LiZrIrSi (F-43m) was studied in PBEsol, where its hole mass (harmonic mean over directions) equals 0.674 m_e, its shear modulus (Hill average) equals 79.50 GPa, its Young's modulus (Hill average) equals 206.6 GPa, its elastic constant C11 equals 244.2 GPa and its elastic constant C12 equals 135.2 GPa.